First-principles data

PBE0-D3(BJ)//ωB97X-D3(BJ) gives the gas-phase ion-pair formation e⁻ + SiH3(iPr) → SiH2(iPr)⁺ + H⁻ + e⁻ (remark: not checked against measurements) a 0 K thermochemical limit for the reaction of 10.11 eV. r2SCAN+rVV10 gives one In atom on a free-standing 1H-WSe2 sheet with an isolated W vacancy (adsorbed from above, 80-atom sheet supercell) a HOMO energy referenced to vacuum at the atom-bearing face of -4.87 eV and a lowest unoccupied level relative to vacuum on the atom side of -4.49 eV. HSE06-D3(BJ)//r2SCAN+rVV10 predicts that the etch step (*O)SiF3 + H2S(g) → *OH + SiF3(SH)(g) (H2S breaking the last Si-O back bond; once the site has reacted with 1 HF) on low-quartz SiO2 (0001) surface covered with geminal silanols at 9.7 OH groups per nm² (1.44 nm² surface cell) has a calculated Eg of the thin slab before reaction, surface states included of 7.45 eV, a position of the slab's highest filled level prior to reaction, with the vacuum level set to zero of -9.12 eV, a pre-reaction lowest unoccupied energy level of the slab with respect to vacuum of -1.66 eV, a calculated post-step slab gap (thin slab, incl. surface states, free of gaseous products) of 7.42 eV, a highest occupied orbital energy ε_HOMO of the slab relative to E_vac (post-step, any volatile product removed) of -9.07 eV and a slab LUMO energy vs. vacuum after reaction, with any gas-phase product removed of -1.65 eV. LAK on r2SCAN geometries predicts that an O atom (bonded to 3 In; to 4 In without the defect; 3.79 Å from the defect) at an O vacancy (charge +2; the missing O was bonded to 2 In and 2 Zn; nearest metals Zn at 2.0 Å, In at 2.4 Å, In at 2.4 Å, Zn at 3.0 Å and Ga at 3.4 Å) in a-InGaZnO (In:Ga:Zn = 1:1:2) (remark: such values missed their lab check; a learned potential made the glass; includes a lasting rearrangement of the glass) has a nuclear quadrupole coupling constant C_Q of ¹⁷O of 4.24 MHz. DFT-r2SCAN predicts that P-doped 3C-SiC (F-43m) with 3.12% of the C sites substituted (1.5×10²¹ cm⁻³) (periodic dopants in charge state q = 0, undoped lattice parameters from r2SCAN, w/o SOC) (remark: not checked against measurements) has a Fermi level referenced to the CBM in the charged, jellium-compensated undoped cell with as many conduction electrons of 0.644 eV. HSE06-D3(BJ)//r2SCAN+rVV10 gives the reaction Cl* + H* → HCl(g) (recombinative desorption) at neighbouring atoms of two dimers in one row (Ge-Cl and Ge-H) on otherwise clean Ge(001)-2×1, strained by +1.5% in its plane (2.64 nm² cell) (remark: not checked against measurements) an energy of reaction to the separated products of 1.73 eV, a pre-desorption reaction energy (to adsorbed products) of 1.35 eV and a desorption energy of the gas-phase product of 0.38 eV. LAK on r2SCAN geometries predicts that an In atom (bonded to 5 O and 1 H; to 6 O without the defect; 2.02 Å from the defect) at an O vacancy holding one H (charge +1; as H on metal; the missing O was bonded to 3 In; nearest metals In at 2.0 Å, In at 2.0 Å, In at 2.2 Å, Ga at 3.5 Å and Zn at 3.7 Å) in amorphous In-Ga-Zn oxide (In:Ga:Zn = 3:1:2) (remark: such values missed their lab check, which had only other elements; a learned potential made the glass; the sign means little, as η is near 1) has a ¹¹⁵In quadrupolar coupling constant C_Q of 114 MHz. LAK on r2SCAN geometries gives an O atom (of a hydroxyl; neighbours Ga at 1.86 Å (which has 5 O), In at 2.14 Å (6 O), In at 2.61 Å (4 O); H at 1.006 Å; 1.01 Å from the defect) at interstitial H (charge -1; as a hydroxyl; nearest metals Ga at 2.3 Å, In at 2.4 Å, Ga at 2.6 Å, Zn at 2.6 Å and In at 2.6 Å) in a-InGaZnO (In:Ga:Zn = 1:2:1) (remark: such values missed their lab check; a learned potential made the glass; metals trap two of the electrons, and in HSE06 such forms are almost never as stable as charge +1; includes a lasting rearrangement of the glass) a nuclear quadrupole coupling constant C_Q of ¹⁷O of 4.33 MHz and an asymmetry parameter of the nuclear quadrupole interaction of 0.81. rev-vdW-DF2 predicts that a parallel bilayer of SnSe2 on HfSe2 in AbC AbC stacking (sites lettered from the bottom, anions in capitals, strained to a common lattice) (remark: not checked against measurements) has a calculated electronic band gap of 0.44 eV. harmonic transition-state theory on r2SCAN+rVV10//rev-vdW-DF2 predicts that the reaction Al(C2H5)2(Cp)* → Al(C2H5)2* + (Cp)* on Al/Rh-terminated RhAl(110) (remark: the same calculation in rev-vdW-DF2 missed its lab check on barriers) has a log10 k_fwd (s⁻¹) at 200 °C of 6.8, a log10 k_fwd (s⁻¹) at 300 °C of 8.1, a log10 k_fwd (s⁻¹) at 400 °C of 9.1, a common logarithm of the rate constant of the back reaction in s⁻¹ per site, at 300 °C and unit coverages of 8.0 and a log10 of the reactive uptake coefficient per gas-surface collision at T = 300 °C of 0.0. B2GP-PLYP-D3(BJ)//ωB97X-D3(BJ) gives gas-phase negative ion formation via e⁻ + AlOF2 → AlOF + F⁻ (remark: not checked against measurements) a 0 K thermochemical limit for the reaction of 1.50 eV. binary-encounter-Bethe (BEB) theory on Hartree-Fock orbitals with an ωB97M-V threshold gives gaseous NbF4 (name: niobium tetrafluoride) (remark: not checked against measurements; Hartree-Fock's electronic state may differ from DFT's) a Maxwell-averaged electron ionisation rate coefficient ⟨σv⟩ at Te = 2 eV of 7e-17 m³/s, a Maxwell-averaged electron ionisation rate coefficient ⟨σv⟩ at Te = 3 eV of 5.3e-16 m³/s, a Maxwell-averaged electron ionisation rate coefficient ⟨σv⟩ at Te = 5 eV of 4e-15 m³/s and a Maxwell-averaged electron ionisation rate coefficient ⟨σv⟩ at Te = 10 eV of 2.9e-14 m³/s. HSE06 on r2SCAN geometries predicts that Br-doped ZnO (P63mc, 6.25% of O sites substituted, 2.6×10²¹ cm⁻³) (periodic dopants in charge state q = 0, undoped lattice parameters from r2SCAN, w/o SOC) (remark: this method missed its lab check) has a calculated bandgap shift of the undoped host with the same number of added electrons and a uniform compensating background of -0.273 eV, a blue shift of the absorption edge of the undoped host at the same electron concentration in jellium of 1.819 eV, an optical mass of the pristine host at the same free-electron density with compensating jellium of 0.531 m₀ and an unscreened free-carrier plasma energy of the undoped crystal with as many electrons and a uniform neutralising background of 2.62 eV. rev-vdW-DF2 predicts that Hf(NEt2)4 adsorbed on bare β-Mo2N(001) (coverage 0.69 per nm², intact) (remark: the surface is metastable, as it has a lower form) has a shortest bond from adsorbate Hf to surface Mo of 2.97 Å. PBE0-D3(BJ) predicts that gaseous SiH3(GeH3) has a molecular dipole moment of 0.09 D, a highest occupied molecular orbital (HOMO) energy of -8.28 eV, a calculated HOMO-LUMO energy gap of 7.96 eV, a ZPE of 124.5 kJ mol⁻¹, a S° at T = 298 K of 292 J/(mol K) and a harmonic ν̃ of the most intense IR band of 784 cm-1. ωB97X-D3(BJ) gives gaseous TaBr5⁺ (doublet, rearranged, cation of: tantalum pentabromide) a Ta Hirshfeld charge of 0.51 e, a lowest Hirshfeld (stockholder) charge at any one bromine centre of 0.05 e, a maximum Br partial atomic charge (Hirshfeld) of 0.14 e, a Hirshfeld spin population ρ_spin(Ta) of 0.01, a minimum stockholder (Hirshfeld) spin population at an individual Br atom of 0.00 and a max. Hirshfeld spin on any one Br atom of 0.49. scalar-relativistic MP2 predicts that the C–Al pair (neutral atoms, isolated) (head-on impact, CM-frame energies, lowest electronic state obtained) (remark: not checked against measurements) has a turning-point distance for a collision energy of 1 eV of 1.429 Å, a turning-point distance for a collision energy of 3 eV of 1.352 Å, a turning-point distance for a collision energy of 10 eV of 1.181 Å, a turning-point distance for a collision energy of 30 eV of 0.939 Å, a turning-point distance for a collision energy of 100 eV of 0.656 Å and a turning-point distance for a collision energy of 300 eV of 0.4577 Å. ωB97M-V//ωB97X-D3(BJ) gives gaseous Ga(NHMe) (name: (methylamido)gallium) a positive-ion energy change on relaxing from the neutral's geometry of -0.63 eV. B2GP-PLYP-D3(BJ)//ωB97X-D3(BJ) predicts that gas-phase negative ion formation via e⁻ + GeHI3 → GeI3⁻ + H (remark: not checked against measurements) has a 0 K thermochemical limit for the reaction of -0.83 eV. RPBE predicts that a cluster of 5 Al atoms on the clean Ta termination of θ-TaN(0001) (most stable cluster geometry obtained, surface reaction not included) (remark: the same calculation in r2SCAN+rVV10 missed its lab check; a larger cell may hold a lower, longer shape) has a per-atom dissociation energy of the supported cluster into isolated adatoms of 0.46 eV, a ΔE for detaching one adatom to infinite separation on the surface of 0.96 eV, an excess energy per atom relative to the bulk metal of -0.76 eV, an Eb/n relative to isolated gas-phase atoms (positive = bound) of 3.91 eV and a fragmentation energy, N → 3 + 2 atoms, both fragments adsorbed of 1.03 eV. TASK on r2SCAN+rVV10 geometries predicts that a ferroelectric Pca2_1 Hf0.5Zr0.5O2(001) film sandwiched between Ti-terminated TiN(111) electrodes under short-circuit conditions (8 cation planes thick, ordered alloy, rock-salt TiN strained to fit the film, abrupt single-domain model, polarization counted from cubic fluorite, with 1/2 O removed for each outermost cation at its top interface, polarized away from the top interface) (remark: not checked against measurements; the film became distorted at an interface; the reference film became distorted at an interface) has a change in electron barrier height at the top interface relative to the stoichiometric interface of 0.21 eV. HSE06 + Boltzmann transport with a constant mean free path gives TlMo6Se8 [No. 148] (r2SCAN lattice parameters and atomic positions) (remark: not checked against measurements) an orbital contribution to the transverse MR ratio (3-axis avg., B·λ = 100 T·nm) of 1.5 %, an orbital contribution to the transverse MR ratio (3-axis avg., B·λ = 1000 T·nm) of 40 %, a longitudinal orbital magnetoresistance Δρ/ρ at Bℓ = 100 T nm, averaged over three axes of 0.56 % and a longitudinal orbital magnetoresistance Δρ/ρ at Bℓ = 1000 T nm, averaged over three axes of 14 %. PBEsol on rescaled r2SCAN geometries gives the C_i defect in CoSi (cobalt monosilicide) [No. 198] (another low-lying configuration, carbon surrounded by 3 cobalt and 3 silicon atoms, 1.77 Å from the nearest silicon position in the pristine host) (remark: not checked against measurements) an E − E_ref (no ZPE, ref. = most stable site in r2SCAN, with C adjacent to 2 Si + 3 Co) of -0.14 eV. RPBE//rev-vdW-DF2 gives the surface reaction N2O_ads → N2_ads + O_ads on single-crystal Ni(111) an apparent activation energy relative to the gas-phase reactant of 0.55 eV. B2GP-PLYP-D3(BJ)//ωB97X-D3(BJ) predicts that gas-phase TiCl⁺ production via e⁻ + TiCl(OH) → TiCl⁺ + OH + 2e⁻ (remark: not checked against measurements) has a 0 K thermochemical limit for the reaction of 12.30 eV. r2SCAN molecular dynamics gives the recoil ejection of Cl from the surface of hydrogen-terminated silicon (100)-(2×1) with singly capped dimer atoms and 1.7 × 10¹⁴ cm⁻² of chlorine in place of hydrogen (outermost Cl atom with 1 Cl-Si bond to the surface, recoil along the outward surface normal, 1.18 nm² cell, 0 K) (remark: this method missed its lab check on differences between elements' cohesive energies; from the kinematics of one elastic head-on hit from behind, so not a sputtering threshold) a He ion energy at which the maximum energy transfer equals the threshold recoil energy of 13.5 eV, a Ne ion energy at which the maximum energy transfer equals the threshold recoil energy of 5.34 eV, an Ar ion energy at which the maximum energy transfer equals the threshold recoil energy of 4.96 eV, a Kr ion energy at which the maximum energy transfer equals the threshold recoil energy of 5.91 eV, a Xe ion energy at which the maximum energy transfer equals the threshold recoil energy of 7.38 eV and a threshold electron energy for knock-on ejection of 74.4 keV. B2GP-PLYP-D3(BJ)//ωB97X-D3(BJ) predicts that the process SiH3(OAc)(g) + e⁻ → SiH3(g) + OAc⁺(g, rearranged) + 2e⁻ (remark: not checked against measurements) has a 0 K thermochemical limit for the reaction of 12.45 eV. DFT-PBEsol predicts that H_O in the TiN(001)/m-ZrO2(010)/TiN(001) stack with 5.5 excess O per nm² (N = 9.2×10¹³ cm⁻², 2.0 Å from the electrode's outermost plane at interface 1, site with 1 Ti and 2 Zr bonds) (remark: one site in one model; the defect moves or rebonds away from this site; includes another atom's leaving its site) has a defect-induced gain in Bader electrons of the electrode of 1.44 and a hydrogen Bader charge of 0.62 e. RPBE//r2SCAN+rVV10 predicts that the reaction O-H* + SiH3(NiPr2) → O-SiH3* + HNiPr2 (first ligand exchange) on hydroxylated wz-ZnO(0001) with 5.6 bridging OH per nm² (1.08 nm² surface cell) (remark: r2SCAN+rVV10 missed its lab check on barriers; a barrierless path may exist; the polar slab has an unscreened field) has an ETS relative to separated reactants of 0.44 eV and an Eb,rev referenced to the adsorbed products of 0.13 eV. DFT-r2SCAN gives an O atom (bonded to 3 In and 1 Zn; 3.94 Å from the defect) at interstitial H (charge -1; as a hydroxyl; nearest metals Zn at 2.4 Å, Zn at 2.5 Å, Zn at 2.8 Å, In at 2.9 Å and Ga at 2.9 Å) in a-InGaZnO (In:Ga:Zn = 1:3:2) (remark: not checked against measurements; a learned potential made the glass; metals trap two of the electrons, and in HSE06 such forms are almost never as stable as charge +1; without the cell's charged background, about 0.2 eV higher per unit of positive charge; with the core hole its sign may differ) an initial-state O 1s core-level shift (CLS) from the mean O binding energy in the defect-free film of -0.45 eV and an initial-state ΔBE(O 1s) vs. the same atom without the defect of -0.56 eV. optB88-vdW//rev-vdW-DF2 predicts that the dissociation of adsorbed N2H4 into adsorbed NH2NH and H on Ru(0001) with 1.9 preadsorbed Cp ligands per nm² (surface cell area 1.59 nm²) (remark: not checked against measurements) has a reaction energy E_rxn, non-interacting separate adsorbates of -0.78 eV. HSE06 (partly with r2SCAN force constants) + T-matrix and Boltzmann transport predicts that the O_C defect in 3C-silicon carbide [No. 216] (q = +1, 1 unpaired spin, defect density 1e20 cm⁻³, RTA at 300 K without phonon-carrier scattering) (remark: the same calculation in r2SCAN missed its lab check on dopants that give free carriers; the defect's scattering is probably a little low; leaves out scattering by the defect's spin or reorientation) has a frequency below which phonons carry 50% of the heat of 3.6 THz and a phonon MFP Λ at κ_cum/κL = 50% of 430 nm.